Computed values

amorphous HfO₂ surface bearing 6.7 OH groups per nm², reaction [C2H3O2]* + HfCp2Me2 → Me* + [C2H3O2]Hf(C5H5)2Me* (HfCp2Me2 = bis(cyclopentadienyl)dimethylhafnium) at a full inhibitor layer of acetic acid (bound by AcOH + OH* → C2H3O2* + H2O; 6.7 per nm²), 1.19 nm² surface unit cell
functional: optB88-vdW//r²SCAN+rVV10
remark: not checked against measurements; from a constrained structure, not a true saddle; one patch of a glass that a learned potential made
ΔE‡ relative to the separated reactants: 0.81 eV
surface reaction barrier starting from the adsorbed state: 1.82 eV

the reaction Al(CH3)3* → Al(CH3)2* + CH3* on Al/Ni-terminated NiAl(110) precovered with 7.5 Cl per nm², 0.94 nm² cell
functional: rev-vdW-DF2
remark: this method missed its lab check on clean surfaces' barriers; the layer rearranges into a higher form than its reference, and a lower one may exist
reverse activation barrier from the separately adsorbed products: 1.23 eV

methylated a-SiO₂ (SiOCH model) with 2.8 Si-CH₃ and 1.4 OH per nm², reaction [C2H3O2]* + Ru(dmbd)(CO)3 → [C2H3O2]Ru(dmbd)(CO)2* + CO (Ru(dmbd)(CO)3 = tricarbonyl(2,3-dimethylbutadiene)ruthenium) at a full inhibitor layer of acetic acid (bound by AcOH + OH* → C2H3O2* + H2O; 0.7 per nm²), 1.45 nm² surface unit cell
functional: ωB97M-V//r²SCAN+rVV10
remark: not checked against measurements; one patch of a glass that a learned potential made; the slab may have a lower form
reaction energy before product desorption, relative to the separated reactants: 0.89 eV
overall reaction energy, separated reactants to separated products: 0.75 eV

the Σ3 (22-1)/(001)[1-10] asymmetric tilt grain boundary in rock-salt HfN
functional: r²SCAN
remark: a lower structure may exist
minimum Hf-Hf separation: 3.09 Å
shortest Hf–N separation: 2.10 Å
minimum N-N separation: 2.76 Å

AlH₂(acac) on Al/Co-terminated CoAl(110), acac: acetylacetonate
functional: rev-vdW-DF2
remark: this method missed its lab check; some starts fell apart, so it may be short-lived
adsorption energy ΔE_ads (exothermic negative): -3.49 eV
formation energy relative to Al(s), CH₄(g), H₂O(g) and H₂(g): 0.74 eV

C2 dissociation (C2* → 2 C*) over Ru(101̄1)
functional: harmonic transition-state theory on RPBE//rev-vdW-DF2
200 °C forward rate constant, log10(k/s⁻¹): 6.5
300 °C forward rate constant, log10(k/s⁻¹): 7.7
400 °C forward rate constant, log10(k/s⁻¹): 8.5
log10 k_b (s⁻¹ per site, unit coverages) at 300 °C: -5.4

gas-phase reaction LaCp2H → LaCp2 + H
functional: a collision-limit estimate on ωB97M-V//PBE0-D3(BJ)
remark: not checked against measurements
log10 of an upper bound on the high-pressure rate constant in s⁻¹ at 200 °C: -17.3
log10 of an upper bound on the high-pressure rate constant in s⁻¹ at 300 °C: -11.6
log10 of an upper bound on the high-pressure rate constant in s⁻¹ at 400 °C: -7.5

bare α-MoO3(010)
functional: r²SCAN+rVV10
remark: a thin slab's edges, which may be those of its other face
E_VBM − E_vac: -8.90 eV
vacuum-aligned conduction band minimum: -6.58 eV